Computed values

1. amorphous In-Ga oxide (In:Ga = 2:1), In atom (bonded to 5 O and 1 H; to 6 O without the defect; 2.31 Å from the defect) at an O vacancy holding one H (charge +1; as H on metal; the missing O was bonded to 4 In; nearest metals In at 2.1 Å, In at 2.1 Å, In at 2.4 Å, In at 2.5 Å and Ga at 3.4 Å): HSE06 on r²SCAN geometries (remark: such values missed their lab check, which had only other elements; a learned potential made the glass) indium-115 quadrupolar coupling C_Q 223 MHz
2. a-In2O3, In atom (bonded to 6 O; 3.95 Å from the defect) at an O vacancy with one H 3.3 Å away (charge -1; as H on metal; the missing O was bonded to 3 In; the metals nearest to the vacant site are In at 1.4 Å, In at 1.9 Å, In at 2.3 Å, In at 3.1 Å and In at 3.8 Å): LAK on r²SCAN geometries (remark: such values missed their lab check, which had only other elements; a learned potential made the glass; metals trap two of the electrons, and in HSE06 such forms are almost never as stable as charge +1) indium-115 quadrupolar coupling C_Q 22 MHz
3. amorphous In-Ga oxide (In:Ga = 3:1), In atom (bonded to 6 O; 4.00 Å from the defect) at interstitial H (charge -1; as a hydroxyl; nearest metals In at 2.5 Å, In at 2.6 Å, In at 2.8 Å, In at 3.0 Å and In at 3.3 Å): r2SCAN (remark: such values missed their lab check, which had only other elements; a learned potential made the glass; it may ionize in a larger cell; metals trap two of the electrons, and in HSE06 such forms are almost never as stable as charge +1) indium-115 quadrupolar coupling C_Q -126 MHz, η (EFG) 0.26
4. amorphous oxide with a metal composition of In:Ga:Zn = 4:1:1, In atom (bonded to 6 O; to 5 O without the defect; 2.62 Å from the defect) at two interstitial H from a split H2 (charge 0; as one H on metal and a hydroxyl; the metals nearest to either H are In at 1.8 Å, In at 2.6 Å, In at 2.6 Å, In at 2.6 Å and In at 2.7 Å): r2SCAN (remark: such values missed their lab check, which had only other elements; a learned potential made the glass) indium-115 quadrupolar coupling C_Q -159 MHz, η (EFG) 0.89
5. amorphous In-Zn oxide (In:Zn = 1:3), In atom (bonded to 5 O; to 6 O without the defect; 2.69 Å from the defect) at an O vacancy holding two H (charge 0; as two H on metals; the missing O was bonded to 3 In and 1 Zn; nearest metals In at 1.7 Å, Zn at 2.3 Å, In at 2.4 Å, In at 2.7 Å and In at 3.6 Å): HSE06 on r²SCAN geometries (remark: such values missed their lab check, which had only other elements; a learned potential made the glass) indium-115 quadrupolar coupling C_Q -250 MHz
6. non-crystalline In-Zn oxide of metal composition In:Zn = 2:1, In atom (bonded to 5 O; to 6 O without the defect; 3.78 Å from the defect) at an O vacancy holding one H (charge +1; as H on metal; the missing O was bonded to 3 In and 1 Zn; nearest metals In at 2.1 Å, Zn at 2.4 Å, In at 2.6 Å, In at 2.7 Å and In at 3.0 Å): LAK on r²SCAN geometries (remark: such values missed their lab check, which had only other elements; a learned potential made the glass; includes a lasting rearrangement of the glass) indium-115 quadrupolar coupling C_Q 265 MHz
7. non-crystalline In-Zn oxide of metal composition In:Zn = 5:1, In atom (bonded to 5 O; to 6 O without the defect; 3.08 Å from the defect) at interstitial H (charge -1; as a hydroxyl; nearest metals In at 2.6 Å, In at 2.7 Å, In at 2.7 Å, In at 3.0 Å and In at 3.1 Å): LAK on r²SCAN geometries (remark: such values missed their lab check, which had only other elements; a learned potential made the glass; it may ionize in a larger cell; metals trap two of the electrons, and in HSE06 such forms are almost never as stable as charge +1; includes a lasting rearrangement of the glass; the sign means little, as η is near 1) indium-115 quadrupolar coupling C_Q 180 MHz
8. amorphous oxide with a metal composition of In:Ga:Zn = 5:1:6, In atom (bonded to 5 O at 2.00 to 2.39 Å), quenched, defect-free, sample ID 7: r2SCAN (remark: such values missed their lab check, which had only other elements; a learned potential made the glass; the sign means little, as η is near 1) indium-115 quadrupolar coupling C_Q -395 MHz, η (EFG) 0.96
9. low-density non-crystalline InGaZnO4 (mass density 5.53 g/cm³), In atom (bonded to 5 O and 1 H; to 5 O without the defect; 2.11 Å from the defect) at an O vacancy holding two H (charge 0; as two H on metals; the missing O was bonded to 3 In and 1 Ga; nearest metals Ga at 1.9 Å, In at 2.3 Å, In at 2.4 Å, In at 2.8 Å and Zn at 3.3 Å): HSE06 on r²SCAN geometries (remark: such values missed their lab check, which had only other elements; a learned potential made the glass; includes a lasting rearrangement of the glass) indium-115 quadrupolar coupling C_Q 286 MHz
10. non-crystalline In-Ga oxide of metal composition In:Ga = 1:1, In atom (bonded to 6 O; 2.91 Å from the defect) at interstitial H (charge +1; as a hydroxyl; nearest metals Ga at 2.4 Å, Ga at 2.4 Å, In at 2.8 Å, In at 2.9 Å and Ga at 3.0 Å): HSE06 on r²SCAN geometries (remark: such values missed their lab check, which had only other elements; a learned potential made the glass; includes a lasting rearrangement of the glass) indium-115 quadrupolar coupling C_Q 39 MHz
11. non-crystalline In-Ga oxide of metal composition In:Ga = 1:2, In atom (bonded to 4 O and 1 H; to 5 O without the defect; 2.26 Å from the defect) at an O vacancy holding one H (charge +1; as H on metal; the missing O was bonded to 1 In and 3 Ga; nearest metals Ga at 1.9 Å, Ga at 1.9 Å, Ga at 2.2 Å, In at 2.3 Å and Ga at 3.4 Å): LAK on r²SCAN geometries (remark: such values missed their lab check, which had only other elements; a learned potential made the glass) indium-115 quadrupolar coupling C_Q 124 MHz
12. amorphous In-Ga-Zn oxide (In:Ga:Zn = 3:1:1), In atom (bonded to 5 O at 2.06 to 2.22 Å), defect-free, quenched sample 7: HSE06 on r²SCAN geometries (remark: such values missed their lab check, which had only other elements; a learned potential made the glass) indium-115 quadrupolar coupling C_Q 305 MHz
13. non-crystalline In-Zn oxide of metal composition In:Zn = 1:2, In atom (bonded to 5 O; to 6 O without the defect; 2.37 Å from the defect) at an O vacancy holding one H (charge +1; as H on metal; the missing O was bonded to 1 In and 3 Zn; nearest metals Zn at 1.9 Å, Zn at 1.9 Å, In at 2.4 Å, Zn at 2.8 Å and In at 3.0 Å): HSE06 on r²SCAN geometries (remark: such values missed their lab check, which had only other elements; a learned potential made the glass; includes a lasting rearrangement of the glass) indium-115 quadrupolar coupling C_Q 147 MHz
14. amorphous oxide with a metal composition of In:Ga:Zn = 3:2:1, In atom (bonded to 5 O; 2.70 Å from the defect) at interstitial H (charge -1; as H on metal; nearest metals Zn at 1.8 Å, In at 1.8 Å, In at 2.7 Å, Zn at 3.3 Å and Zn at 3.3 Å): HSE06 on r²SCAN geometries (remark: such values missed their lab check, which had only other elements; a learned potential made the glass; usually not the lowest form at this charge) indium-115 quadrupolar coupling C_Q 212 MHz
15. amorphous oxide with a metal composition of In:Ga:Zn = 2:3:1, In atom (bonded to 5 O; 2.75 Å from the defect) at interstitial H (charge -1; as a hydroxyl; nearest metals Ga at 2.3 Å, Ga at 2.4 Å, In at 2.7 Å, In at 2.8 Å and In at 3.0 Å): r2SCAN (remark: such values missed their lab check, which had only other elements; a learned potential made the glass; metals trap two of the electrons, and in HSE06 such forms are almost never as stable as charge +1; includes a lasting rearrangement of the glass) indium-115 quadrupolar coupling C_Q -353 MHz, η (EFG) 0.76
16. amorphous oxide with a metal composition of In:Ga:Zn = 5:1:3, In atom (bonded to 5 O; 3.72 Å from the defect) at an O vacancy (charge 0; the missing O was bonded to 4 In; nearest metals In at 1.8 Å, In at 1.9 Å, In at 1.9 Å, In at 3.6 Å and In at 3.7 Å): HSE06 on r²SCAN geometries (remark: such values missed their lab check, which had only other elements; a learned potential made the glass) indium-115 quadrupolar coupling C_Q -319 MHz
17. amorphous In-Zn oxide (In:Zn = 1:1), In atom (bonded to 5 O at 2.08 to 2.28 Å), defect-free, quenched sample 5: HSE06 on r²SCAN geometries (remark: such values missed their lab check, which had only other elements; a learned potential made the glass) indium-115 quadrupolar coupling C_Q 261 MHz
18. amorphous oxide with a metal composition of In:Ga:Zn = 2:1:2, In atom (bonded to 5 O; 3.00 Å from the defect) at an O vacancy holding two H (charge 0; as two H on metals; the missing O was bonded to 2 In and 1 Zn; nearest metals Zn at 2.0 Å, In at 2.1 Å, Zn at 2.9 Å, In at 3.1 Å and Zn at 3.4 Å): HSE06 on r²SCAN geometries (remark: such values missed their lab check, which had only other elements; a learned potential made the glass; includes a lasting rearrangement of the glass) indium-115 quadrupolar coupling C_Q 403 MHz
19. amorphous oxide with a metal composition of In:Ga:Zn = 10:1:1, In atom (bonded to 5 O; 3.85 Å from the defect) at interstitial H (charge -1; as a hydroxyl; nearest metals In at 2.4 Å, In at 2.7 Å, In at 2.8 Å, Ga at 2.9 Å and In at 3.4 Å): LAK on r²SCAN geometries (remark: such values missed their lab check, which had only other elements; a learned potential made the glass; the structure isn't a minimum in HSE06; it may ionize in a larger cell; metals trap two of the electrons, and in HSE06 such forms are almost never as stable as charge +1; includes a lasting rearrangement of the glass) indium-115 quadrupolar coupling C_Q -188 MHz
20. amorphous oxide with a metal composition of In:Ga:Zn = 2:1:1, In atom (bonded to 6 O; to 7 O without the defect; 2.25 Å from the defect) at an O vacancy holding one H (charge +1; as H on metal; the missing O was bonded to 3 In and 1 Zn; nearest metals In at 2.0 Å, Zn at 2.0 Å, In at 2.3 Å, In at 2.4 Å and Ga at 3.2 Å): HSE06 on r²SCAN geometries (remark: such values missed their lab check, which had only other elements; a learned potential made the glass) indium-115 quadrupolar coupling C_Q 222 MHz